DFT results

formula	space group	case	theory	computed band gap [eV]
BAl$_{2}$As$_{2}$Sb	Pm	-	mBJ	1.49
lead zinc oxide PbZn$_{3}$O$_{4}$	P-4m2	-	hybrid DFT (HSE06)	1.41
wolframite-type indium vanadate	-	+0.75% (100) biaxial strain	hybrid DFT (HSE06)	2.99
sodium gallium arsenide NaGaAs	C2/m	-	DFT (r2SCAN)	0.45
HfAsN	P4/nmm	-	WC	0.00
copper tin fluoride CuSnF$_{6}$	P-1	-	r2SCAN+rVV10	1.01
sodium copper carbide NaCuC$_{2}$	P4/mmm	-	hybrid DFT (HSE06)	2.13
Ta-Hf compound Ta$_{2}$Hf$_{5}$	I4/mmm	-	vdW-DF	0.00
silver tin antimonide AgSnSb	F-43m	+2.25% [001] uniaxial strain	DFT (PBEsol)	0.00
Si2GeSn	Fmm2	+1% uniaxial strain along [001]	r2SCAN+rVV10	0.00
Ti-Nb-Ni-Pd compound Ti$_{6}$Nb$_{3}$Ni$_{2}$Pd	Cmmm	-	DFT (r2SCAN)	0.00
Pt-Cu-Al compound PtCu$_{2}$Al	P4/mmm	-	HISS	0.00
Sn$_{3}$In$_{3}$SrBa$_{2}$H$_{3}$	R3	-	DFT (LDA)	0.49
LaCuS2	P3m1	-	BEEF-vdW	1.86
Ta5Si	R-3m	-	HISS	0.00
ordered Sn$_{0.25}$Si$_{0.75}$	P3m1	at 4 gigapascals	hybrid DFT (HSE06)	0.41
NaKAuP	Ama2	-	hybrid DFT (HSE06)	1.35
In2Al5As4P3	R3m	-	hybrid DFT (HSE06)	1.43
CdTlFCl$_{2}$	P2$_{1}$/m	-	hybrid DFT (HSE06)	4.50
ordered Rb$_{0.5}$Na$_{0.5}$LiSe	P4mm	lattice fixed to that of RbNaLi$_{2}$S$_{2}$	DD-PBE0	3.62
ZrHf$_{2}$Te$_{3}$H$_{6}$	Cm	-	HISS+SOC	0.90
ZrMn2	I4/mmm	-	hybrid DFT (HSE06)	0.00
rubidium sodium mercury arsenide Rb$_{2}$Na$_{2}$HgAs$_{2}$	R-3m	-	LAK	0.97
Pb$_{3}$W$_{4}$La$_{2}$SiC$_{2}$	I4mm	-	HISS	0.00